Tl2RuCl6 (I4/mmm, no. 139) / r2SCAN+SOC / orbital moment μL of Ru for spins parallel to the c axis: 0.017 Bohr magnetons / orbital moment per Ru atom (M ∥ a): 0.117 Bohr magnetons
Sr5PdAu2 (I4/mcm) / r2SCAN meta-GGA / electron population outside the atomic regions per formula unit: 0.12
Cs2Cu2NpSe4 (C2/m, no. 12) / r2SCAN+rVV10 / Cs 5p orbital occupancy per atom: 6.0 / occupied Cs 5p band center relative to the valence band maximum: -9.26 eV / Cu 3d orbital occupancy per atom: 9.7 / occupied Cu 3d band center relative to the valence band maximum: -2.04 eV / Np 6d orbital occupancy per atom: 2.3 / Np 5f orbital occupancy per atom: 4.0
antifluorite sodium selenide, N_Se / HSE06 hybrid DFT / trap level Et − Ev (+3/+2): 0.09 eV / trap depth Ec − Et (+3/+2): 2.95 eV
BaAuZn (C2/m, no. 12), 197Au nuclear gamma resonance (NGR) spectrum / r2SCAN meta-GGA / ΔEQ(Au): 2.01 mm/s / Vzz at the Au nucleus: 18.7 ×10²¹ V/m² / asymmetry parameter of the electric field gradient at Au: 0.30
CuGaTeS (I212121, no. 24) / r2SCAN meta-GGA / rms displacement u_rms of Te along [100] at T = 298 K: 0.093 Å / b-axis RMS displacement of Te at 298 K: 0.096 Å / u_rms,∥c(Te, 298 K): 0.094 Å / rms displacement u_rms of S along [100] at T = 298 K: 0.096 Å / b-axis RMS displacement of S at 298 K: 0.096 Å / u_rms,∥c(S, 298 K): 0.096 Å
Ba2AuSi3 (Fmmm) / r2SCAN meta-GGA / Vzz at the Au nucleus: 47.3 ×10²¹ V/m² / asymmetry parameter of the electric field gradient at Au: 0.06 / Au quadrupolar coupling magnitude: 625 MHz / highest nuclear quadrupole resonance frequency of gold: 313 MHz
EuZn (Pm-3m, no. 221) / r2SCAN meta-GGA / ħω of the lowest plasmon: 9.68 eV
Zr3NiPdAuZn3 (P-6, no. 174), 197Au nuclear gamma resonance (NGR) spectrum / r2SCAN meta-GGA / ΔEQ(Au): 1.75 mm/s / Vzz at the Au nucleus: 16.5 ×10²¹ V/m² / asymmetry parameter of the electric field gradient at Au: 0.00
glassy Sb17Se73S10 / r2SCAN meta-GGA / εs: 11.630
PbFI/In2Se3-oct heterobilayer / r2SCAN+rVV10 with HSE06 band edges (remark: this method failed a lab check: barrier for holes) / ΔEv (In2Se3-oct relative to PbFI): 0.025 eV
Al2Si2O7 (C2/c, no. 15), Si_Al, optimal growth conditions for forming the defect / r2SCAN with HSE06 band edges / defect formation energy at mid-gap: 0.58 eV
θ-Al2O3 (C2/m), vacancy of O next to a vacancy of O / r2SCAN meta-GGA (remark: v_O–v_O(+3) is lower with its parts further apart) / metastable trap level Et − Ev (+3/+2): 1.22 eV
Rh2VIn (P4/mmm, no. 123) / r2SCAN+SOC / magnetic anisotropy constant K: 0.099 MJ/m³ / magnetic anisotropy energy (MAE): 0.037 meV per magnetic atom
Na2ZnSi2O6 (Fdd2, no. 43) / r2SCAN meta-GGA / square root of the per-axis mean-square displacement (MSD) of Na at 298 K: 0.122 Å / square root of the per-axis mean-square displacement (MSD) of Zn at 298 K: 0.090 Å / square root of the per-axis mean-square displacement (MSD) of Si at 298 K: 0.076 Å / square root of the per-axis mean-square displacement (MSD) of O at 298 K: 0.101 Å
lead fluorobromide (001) deposited on hexagonal boron nitride (0001) / r2SCAN+rVV10 with HSE06 band edges (remark: this method missed its lab check) / ΔEc (PbBrF relative to BN): -3.15 eV
Sr2GeO4 (Pna21), interstitial O / r2SCAN with HSE06 band edges (remark: further charges may be stable) / trap level Et − Ev (+2/+1): 0.49 eV
cubic gallium nitride (110) deposited on bismuth germanate (110) / r2SCAN+rVV10 with HSE06 band edges (remark: this method missed its lab check) / ΔEc (GaN relative to Bi4Ge3O12): 0.00 eV
SrSnTeO6 (P312, no. 149), Te_Sn, optimal growth conditions for forming the defect / r2SCAN with HSE06 band edges (remark: further charges may be stable) / defect formation energy at mid-gap: 0.13 eV
SrVAsO6 (P-31c) / r2SCAN+SOC (remark: The holes are so heavy that they may hop rather than move in bands, which the calculation assumes) / ni at 900 K: 4.6e+15 cm⁻³
copper gallium telluride (P3m1, no. 156), conduction-band electrons / HSE06+SOC / (S²σ/τ)_max at T = 300 K: 14 ×10¹⁰ W/(m K² s) / (S²σ/τ)_max at T = 600 K: 47 ×10¹⁰ W/(m K² s) / (S²σ/τ)_max at T = 900 K: 84 ×10¹⁰ W/(m K² s)
KPt2Pb2 (C2/m, no. 12) / r2SCAN meta-GGA / Vzz at the Pt nucleus: 14.5 ×10²¹ V/m² / asymmetry parameter of the electric field gradient at Pt: 0.66
barium titanate (C2221, no. 20), Cl_O, site multiplicity 4, Wyckoff letter b, coordinates 0, 0.52, 0.25 / DD-RSH-CAM (remark: further charges may be stable) / trap depth Ec − Et (+1/0): 0.52 eV
Sr2AuIn5 (Cmcm) / r2SCAN meta-GGA / Vzz at the Au nucleus: 28.9 ×10²¹ V/m² / asymmetry parameter of the electric field gradient at Au: 0.13 / Au quadrupolar coupling magnitude: 382 MHz / highest nuclear quadrupole resonance frequency of gold: 191 MHz